Computed values

crystal & space group & case & theory & remark & result \\
\hline
InCu₂Mg₃ & No. 123 & - & r²SCAN & doubtful: the k-mesh, or the interpolation on it, may be too coarse & unit-cell edge length a 3.098 angstrom; length of lattice vector c 11.07 angstrom \\
Ti₃ZrHf₂N₆ & No. 12 & +0.8% strain applied along the [100] axis & HSE & - & electronic DOS in a window of about ±0.4 eV centered on the Fermi energy 0.316 states/eV per atom; elastic strain energy 0.818 meV per atom; tension-positive uniaxial stress 2.977 GPa \\
Sn₃Ca₂O₈ & No. 12 & pressurized to 15 GPa & GGA-PBEsol & - & static k value 8.5 \\
Pb₂Sn₂S₂TeSe & No. 6 & - & rev-vdW-DF2 & - & hole effective mass (harmonic mean over directions) 0.304 m0 \\
Al₃Ni₂Ti & No. 123 & - & MACE-MPA-0 (machine-learned potential) & - & volume 13.4 Å^3/atom \\
Hf₃CuN₄ & No. 221 & - & GGA-PBEsol & - & E_form -1.37 eV/atom \\
SnPd₂Zr & No. 225 & - & r²SCAN & - & minimum optical phonon frequency ω_min at the Γ point (imaginary modes negative) 83.31 cm-1 \\
Sn₂HgPb₃S₆ & No. 12 & - & SevenNet-l3i5 (machine-learned potential) & without LO-TO splitting & highest Γ-point phonon frequency 279 cm-1 \\
TiSiC₂ & No. 160 & - & SevenNet-l3i5 (machine-learned potential) & - & minimum optical phonon frequency ω_min at the Γ point (imaginary modes negative) 65.58 cm-1 \\
GaYSi₂O₇ & No. 5 & - & PET-OMAD-S (machine-learned potential) & - & bulk modulus K 149 GPa \\
AlDyO₃ & No. 167 & - & r²SCAN & - & volume 10.1 Å^3/atom \\
Ca3Y2ScPt6 & C2 & - & r²SCAN & - & mean Y–neighbor distance (7 nearest neighbors) 2.983 angstrom; mean Sc–neighbor distance (7 nearest neighbors) 2.907 angstrom \\